Simulation summary

A surface Ta atom (bonded to H and 5 N; 0.5 Å below the adsorbate-free surface's top heavy atom) beside reacted EtCOOH (split into C3H5O2 (on Ta) and H (on Ta)) on clean, distorted cubic TaN(100) surface (surface concentration Γ = 0.65 nm⁻²) was studied in r2SCAN ΔSCF on r2SCAN+rVV10 geometries (remark: its lab check passed, but had no case like this; the thin slab distorts; the surface is metastable, as it has a lower form; the slab is probably too thin, so it may be 0.4 eV off; other products may be lower), where its Ta 4f7/2 binding energy shift relative to the substrate peak equals -0.18 eV, its initial-state component of the Ta 4f7/2 binding energy shift with respect to the substrate line equals -0.33 eV and its Ta 4f7/2 final-state shift vs. the substrate line equals 0.15 eV.